{"compound": "orthorhombic Ag2ZnCl4", "space_group": "Fmm2", "method": "GFN1-xTB (tight binding)", "energy relative to the I-4 order [meV/atom]": -7.158}
{"compound": "Heusler TiRu2Ga", "space_group": "Fm-3m", "method": "LDA", "volume [Å³/atom]": 13}
{"compound": "monoclinic barium orthosilicate", "space_group": "P21/m", "system": "-1.2% (100) biaxial strain", "method": "r2SCAN50", "theoretical band gap [eV]": 9.2}
{"compound": "tetragonal HfPdAg", "space_group": "I4mm", "system": "+0.5% uniaxial strain parallel to [110]", "method": "r2SCAN", "mean transverse strain [%]": -0.123}
{"compound": "AlB2-type molybdenum diboride", "system": "+3% (11-20) biaxial strain", "method": "r2SCAN+D3(BJ)", "density of states within about 0.2 eV of the Fermi level [states/eV per atom]": 0.506, "mean Fermi velocity [10⁵ m/s]": 6.369, "energy relative to the unstrained cell [meV/atom]": 30.08, "mean in-plane stress, positive in tension [GPa]": 17.81}
{"compound": "Rb3MnH6", "space_group": "Fm-3m", "method": "PBEsol", "volume [Å³/atom]": 16}
{"compound": "monoclinic C20H14S2", "space_group": "P21/c", "system": "at p = 4 GPa", "method": "PBEsol+D3(BJ)", "theoretical band gap [eV]": 0.8}
{"compound": "Sc2OsPd", "space_group": "P4/mmm", "system": "on the lattice of Sc2OsNi", "method": "HSE06", "theoretical band gap [eV]": 0.0}
{"compound": "cubic aluminum nitride", "space_group": "F-43m", "system": "at p = 12 GPa", "measured": "AlN (zincblende, F-43m) at ambient pressure: band gap = 5.4 eV (0 K)", "method": "HSE06", "theoretical band gap [eV]": 4.6}
{"compound": "rhombohedral Na2InBiCl6", "space_group": "R3", "method": "MGGAC", "remark": "doubtful", "mean electron effective mass [m_e]": 2.07}
{"compound": "monoclinic PtNb2S6", "space_group": "C2/m", "system": "+1.2% (001) biaxial strain", "method": "r2SCAN+D3(BJ)", "density of states within about 0.2 eV of the Fermi level [states/eV per atom]": 0.129, "energy relative to the unstrained cell [meV/atom]": 1.907, "mean in-plane stress, positive in tension [GPa]": 1.454}
{"compound": "Ag9Al5In", "space_group": "R3", "method": "r2SCAN+rVV10", "volume [Å³/atom]": 18}